{"compound": "Se-site As in free-standing 1T-HfSe2 single layer", "method": "HSE", "remark": "such sites, shapes and spins missed their lab check", "total magnetic moment (spin only) in charge state +2 [μ_B]": 1, "d_min(As–Se) in charge state +2 [Å]": 2.51, "q_Bader(As), charge state +2 [e]": -0.41, "total magnetic moment (spin only) in charge state +1 [μ_B]": 0.0, "d_min(As–Se) in charge state +1 [Å]": 2.56, "q_Bader(As), charge state +1 [e]": -0.69}
{"compound": "C_Si–H complex near the interface between SiO2 and the polar faces of 4H-SiC", "system": "3.8 Å into the 4H-SiC from interface 2, the C face, (000-1), of 4H-SiC against SiO2", "method": "HSE", "remark": "one site in one model; the passivant doesn't stay bonded at the defect", "total spin magnetisation in charge state 0 [μ_B]": 1, "maximum Hirshfeld spin moment on a single atom (C), charge state 0 [μ_B]": 0.44}
{"compound": "Se_N substitutional at an N dangling-bond site with two Ga and one Al neighbour, near a SiO2/polar-face Al0.25Ga0.75N interface", "system": "1.1 Å into the Al0.25Ga0.75N from interface 2, the N face, (000-1), of Al0.25Ga0.75N against SiO2", "method": "HSE", "remark": "one site in one model", "total spin magnetisation in charge state +1 [μ_B]": 1, "nearest-neighbor distance of the Se atom, to Al, charge state +1 [Å]": 2.388, "IAO atomic charge of Se for the defect in charge state +1 [e]": 0.16, "maximum Hirshfeld spin moment on a single atom (Se), charge state +1 [μ_B]": 0.40}
{"compound": "near-interface C_O plus H in an a-Al2O3/a-InGaZnO4 stack", "system": "3.5 Å into the amorphous InGaZnO4 from interface 2", "method": "HSE", "remark": "one site in one model; the passivant doesn't stay bonded at the defect", "total spin magnetisation in charge state +7 [μ_B]": 0.00}
{"compound": "Si on As's site with added H near the interface of Al2O3 on As-terminated In0.5Ga0.5As(001)", "system": "3.8 Å into the In0.5Ga0.5As from interface 1, the upper As-terminated (001) face of In0.5Ga0.5As against Al2O3", "method": "HSE", "remark": "one site in one model", "total spin magnetisation in charge state 0 [μ_B]": 0.00}
{"compound": "W_Hf near the a-HfO2/monolayer WS2 interface", "system": "2.2 Å into the amorphous HfO2 from interface 1, at a site bonded to 7 O", "method": "HSE06+D3(BJ)", "remark": "one site in one model; the defect moves or rebonds away from this site", "total spin magnetisation in charge state -1 [μ_B]": 1, "nearest-neighbor distance of the W atom, to H, charge state -1 [Å]": 1.686, "IAO atomic charge of W for the defect in charge state -1 [e]": 1.60, "maximum Hirshfeld spin moment on a single atom (W), charge state -1 [μ_B]": 0.81}
{"compound": "single Y impurity atom in glassy SiOₓ with x = 1.5", "system": "charge 0, mean over cells' lowest sites", "method": "r²SCAN", "remark": "the glass is a bond-switching model", "total magnetization [μ_B]": 1}
{"compound": "extra O atom at an interstitial site near the amorphous ZrO2/amorphous SiO2 interface", "system": "0.4 Å into the amorphous ZrO2 from interface 1, bonded to 1 O + 1 Zr at charge +2, bonded to 1 Si + 1 Zr at charge -2", "method": "HSE", "remark": "one site in one model", "total spin magnetisation in charge state 0 [μ_B]": 0.00, "nearest-neighbor distance of the O atom, to O, charge state 0 [Å]": 1.441, "IAO atomic charge of O for the defect in charge state 0 [e]": -0.39}
{"compound": "Si vacancy with added H near the interface of SiO2 on Si(001) (model 2)", "system": "2.7 Å into the Si from interface 1", "method": "HSE", "remark": "one site in one model", "total spin magnetisation in charge state 0 [μ_B]": 1, "nearest-neighbor distance of the H atom, to Si, charge state 0 [Å]": 1.505, "IAO atomic charge of H for the defect in charge state 0 [e]": -0.09, "maximum Hirshfeld spin moment on a single atom (Si), charge state 0 [μ_B]": 0.46}
{"compound": "N_O point defect close to the interface of amorphous HfO2 on amorphous InGaZn4O7", "system": "6.5 Å into the amorphous InGaZn4O7 from interface 2, at a site bonded to 1 Ga + 1 In + 2 Zn", "method": "HSE", "remark": "one site in one model", "total spin magnetisation in charge state +1 [μ_B]": 0.00, "nearest-neighbor distance of the N atom, to O, charge state +1 [Å]": 1.428, "IAO atomic charge of N for the defect in charge state +1 [e]": -0.68}
{"compound": "H_i in the interfacial region of GeO2 on Ge(001)", "system": "1.9 Å into the amorphous GeO2 from interface 2, bonded to 1 O at charge +1, bonded to 1 Ge at charge -1", "method": "HSE", "remark": "one site in one model; its rebonding leaves an atom further out short of a bond", "total spin magnetisation in charge state -1 [μ_B]": 0.00, "nearest-neighbor distance of the H atom, to Ge, charge state -1 [Å]": 1.514, "IAO atomic charge of H for the defect in charge state -1 [e]": -0.08}
{"compound": "extra O atom at an interstitial site near the amorphous HfO2/amorphous Al2O3 interface", "system": "3.1 Å into the amorphous HfO2 from interface 1, bonded to 2 Hf + 1 O at charge +2, bonded to 3 Hf at charge -2", "method": "HSE", "remark": "one site in one model", "total spin magnetisation in charge state -2 [μ_B]": 0.00, "nearest-neighbor distance of the O atom, to Hf, charge state -2 [Å]": 1.965, "IAO atomic charge of O for the defect in charge state -2 [e]": -0.71}
{"compound": "extra Ga atom at an interstitial site near the amorphous HfO2/amorphous In3GaZn2O8 interface", "system": "0.0 Å into the amorphous In3GaZn2O8 from interface 2, bonded to 4 O at charge +3, bonded to 1 Ga + 3 O at charge +1", "method": "HSE", "remark": "one site in one model", "total spin magnetisation in charge state +2 [μ_B]": 1, "nearest-neighbor distance of the Ga atom, to O, charge state +2 [Å]": 1.866, "IAO atomic charge of Ga for the defect in charge state +2 [e]": 0.69, "maximum Hirshfeld spin moment on a single atom (Ga), charge state +2 [μ_B]": 0.39}
{"compound": "W vacancy (V_W) close to the interface between amorphous Al2O3 and the underlying monolayer WSe2", "system": "3.2 Å into the monolayer WSe2 from interface 2, at a site bonded to 6 Se", "method": "HSE06+D3(BJ)", "remark": "one site in one model", "total spin magnetisation in charge state +1 [μ_B]": 3, "shortest Se-Se distance across the vacancy in charge state +1 [Å]": 3.11, "maximum Hirshfeld spin moment on a single atom (Se), charge state +1 [μ_B]": 0.41}
{"compound": "interstitial oxygen near the interface between amorphous SiO2 and amorphous InGaZnO4 in model 2", "system": "4.0 Å into the amorphous InGaZnO4 from interface 2, bonded to 2 In + 1 Zn at charge +2, bonded to 2 In + 1 Zn at charge -2", "method": "HSE", "remark": "one site in one model; the defect moves or rebonds away from this site", "total spin magnetisation in charge state +1 [μ_B]": 1, "nearest-neighbor distance of the O atom, to Zn, charge state +1 [Å]": 1.955, "IAO atomic charge of O for the defect in charge state +1 [e]": -0.99, "maximum Hirshfeld spin moment on a single atom (O), charge state +1 [μ_B]": 0.58}
{"compound": "N replacing one Si atom near the interface of the HfO2/Si(001) stack after H addition", "system": "2.1 Å into the Si from interface 1, the upper (001) face of Si against HfO2", "method": "HSE", "remark": "one site in one model; its depth differs with its charge", "total spin magnetisation in charge state +2 [μ_B]": 0.00}
{"compound": "N_O point defect close to the interface of amorphous HfO2 on amorphous InGa3Zn2O8", "system": "1.5 Å into the amorphous InGa3Zn2O8 from interface 1, at a site bonded to 2 Ga + 1 Hf", "method": "HSE", "remark": "one site in one model", "total spin magnetisation in charge state +2 [μ_B]": 1, "nearest-neighbor distance of the N atom, to O, charge state +2 [Å]": 1.335, "IAO atomic charge of N for the defect in charge state +2 [e]": -0.67, "maximum Hirshfeld spin moment on a single atom (N), charge state +2 [μ_B]": 0.62}